Ti4NbIn3 in P4/mmm, tetragonal, (301) face; r2SCAN meta-GGA; work function 4.26 eV